First-principles data

- gallium nitride GaN, Re incorporated on the Ga sublattice, charge +1, spin 1/2, about Cs symmetry, nucleus: Ga with 4 N at 1.94 to 1.98 Å, 3.28 Å from the atom with the most spin, mean of 2 alike: DD-PBE0 on HSE06 geometries (remark: the isotropic part lacks core polarization) isotropic hyperfine parameter a(⁶⁹Ga) 41.2 MHz, dipolar hyperfine coupling T(⁶⁹Ga) (A∥ = A$_{iso}$ + 2T) 3.51 MHz
- beta-Ga$_2$O$_3$, Pt incorporated on the Ga sublattice, charge 0, spin 1/2, on the Ga site with 6 O at a mean 2.00 Å, about C1 symmetry, nucleus: Ga with 6 O at 1.93 to 2.13 Å, 3.13 Å from the atom with the most spin: r2SCAN on HSE06 geometries (remark: the isotropic part lacks core polarization; in a test radical the isotropic part was over 25% off the all-electron value) isotropic hyperfine parameter a(⁶⁹Ga) -18.0 MHz, dipolar hyperfine coupling T(⁶⁹Ga) (A∥ = A$_{iso}$ + 2T) 0.23 MHz